Simulation summary

At the PBEsol+DMFT level, Co3 Nb4 Rh1 (space group Fmm2) shows a largest local d moment surviving at long times in the paramagnet of 0.269 μB, a largest instantaneous d-shell magnetic moment of 1.746 μB and a mass enhancement factor of 1.323.

According to PBEsol, the (100) surface of RuNiGeSi (space group P21) (4.6 Å film) has an electronic density of states near the Fermi level (within about 0.2 eV) of 0.693 states/eV per atom.

At the r2SCAN level, the (110) face of In5 Sc4 Ti1 (space group P4/mmm) (thickness t = 8.8 Å) shows a mean nearest-neighbor separation of 3.053 Å, a distance between the top and bottom atomic planes of the slab of 6.884 Å and a minimum atomic pair distance r_min of 2.850 Å.

According to r2SCAN, the (100) surface of Zr2Ti2BiSb (space group I4mm) (6.0 Å film) has an electronic density of states near the Fermi level (within about 0.2 eV) of 1.347 states/eV per atom.

At the HSE06 level, Hf1 Ru2 Si2 (space group I4/mmm) shows an electronic density of states near the Fermi level (within about 0.4 eV) of 0.260 states/eV per atom.

At the r2SCAN level, a neutral Pt vacancy (4-fold site) in Y2Pt3AuGa4 (space group P-4m2) (30-atom cell) shows an avg. 1NN radial relaxation around the defect (+ outward, − inward) of -0.131 Å and a maximum host-atom displacement of 0.141 Å.

At the MACE-MPA-0 (machine-learned potential) level, Ag1 Al6 Cu1 Ni2 (space group P3m1) shows a Hill shear modulus of 56.11 GPa, a Young's modulus (Voigt–Reuss–Hill average) of 144.2 GPa, an elastic constant C11 of 189.8 GPa, an elastic constant C12 of 82.36 GPa, an elastic constant C13 of 69.62 GPa and an elastic constant C33 of 183.1 GPa.

At the r2SCAN level, the (101) surface of Zr4GaSi (space group P4/mcc) (4.1 Å film) shows an electronic density of states near the Fermi level (within about 0.2 eV) of 1.329 states/eV per atom.

According to r2SCAN, Al replacing Zn (site 1 of 2) in Ag6 Sr1 Zn6 (space group C2/m) (1 in every 12 substituted) has a length of lattice vector a of 10.68 Å, a lattice constant b of 9.280 Å, a c-axis lattice parameter of 5.165 Å, a ⟨dNN⟩ (dopant site, 10-fold coordination) of 2.773 Å and a ΔV_atom/V_atom of 0.247 %.

At the HSE06 level, Ru substituting for In in InN (space group F-43m) (1 in 16) shows a calculated largest energy gap near the Fermi level of 0.803 eV and a calculated E_gap (HOMO-LUMO) of 0.000 eV. In the lab, undoped InN (zincblende, F-43m) shows a band gap of 0.61 eV (direct).

According to vdW-DF-cx, Ge3 Pd3 Ru1 Si1 (space group Pm) has an electronic density of states near the Fermi level (within about 0.4 eV) of 0.315 states/eV per atom and a ΔH_mix relative to RuPd3Ge4 (Pm) and RuPd3Si4 (Pm) of 9.729 meV atom⁻¹.

According to r2SCAN, Ge replacing Ga in Co2 Fe1 Ga1 (space group Fm-3m) (1 in every 8 substituted) has a ΔE_sub of 0.00 eV.

According to PBEsol+DMFT, BiInNi2O6 (space group R3) (remark: doubtful: the run may have ended in a false, metastable or unconverged electronic or spin state) has a largest local d moment surviving at long times in the paramagnet of 1.021 μB and a largest instantaneous d-shell magnetic moment of 1.504 μB.

According to r2SCAN+D3(BJ), ordered GaP0.2As0.8 (space group I-4m2) has a reciprocal of the direction-averaged inverse hole effective mass of 0.150 m_e.

According to HISS, the (100) surface of NaBTiO4 (space group I-4) (7.4 Å film) has an electron affinity (EA) of 3.76 eV.

At the LDA level, I2 O1 Ta1 (space group C2/m) shows a calculated bandgap energy of 0.76 eV.